crystal & symmetry & case & experiment & method & result \\
\hline
AlSe$_{3}$Y$_{4}$ & Pm$\bar{3}$m & - & - & r2SCAN meta-GGA & energy of formation -1.64 eV per atom \\
CoBe4 & I4/m & (100) surface, no spin & - & r2SCAN meta-GGA & surface energy 2.46 J/m² \\
Be$_{2}$InN$_{4}$Sb & Pmn2$_{1}$ & - & - & HSE06 hybrid DFT & theoretical band gap 2.70 eV \\
Au$_{4}$PdSr(11$\bar{2}$1) surface & P$\bar{6}$m2 & - & - & r2SCAN meta-GGA & surface energy 0.96 J/m² \\
Ge$_{2}$RhSr & Cmcm & - & - & r2SCAN meta-GGA & shear modulus 30 GPa; Young's modulus 81 GPa \\
zinc-blende ZnS & F-43m & - & thermal conductivity = 27 W/(m K) (m-ZnS grade) & Boltzmann equation in r2SCAN & share of the lattice thermal conductivity that is tunnelling between modes at 300 K by the Boltzmann equation in r2SCAN 1.00 %; ratio of the best direction's lattice thermal conductivity to the worst's at 300 K by the Boltzmann equation in r2SCAN 1.00; lattice thermal conductivity in its worst direction at 300 K by the Boltzmann equation in r2SCAN 36.18 W/(m K); mean width of the phonons, as a share of their frequency, at 300 K by the Boltzmann equation in r2SCAN 1.80 %; mean lattice thermal conductivity at 300 K by the Boltzmann equation in r2SCAN 36.18 W/(m K); mean lattice thermal conductivity in r2SCAN at 300 K in grains of 20 nm 4.83 W/(m K) \\
Bi2In2Se5 & P3m1 & - & - & r2SCAN+rVV10 & volume 29.3 Å³ per atom \\
Ge$_{2}$MgMnO$_{6}$ & C2/c & - & - & r2SCAN+U & largest atomic moment 4.21 μB; magnetisation 0.00 T; lead of parallel spins over the best other order -15 meV per magnetic atom \\
Ca4CdTl3 & I4/mmm & - & - & r2SCAN meta-GGA & net moment 0.00 μB per atom \\
Li3Ti2V3O10 & P-1 & - & - & r2SCAN+U & shear modulus 67 GPa; Young's modulus 163 GPa \\
Pd$_{4}$Se & P$\bar{4}$2$_{1}$c & - & - & r2SCAN meta-GGA & energy of formation -0.17 eV per atom \\
Cu3Al3SiSe8 & P-4 & - & - & r2SCAN meta-GGA & lattice thermal conductivity in its best direction at 300 K by the Boltzmann equation in r2SCAN 5.34 W/(m K) \\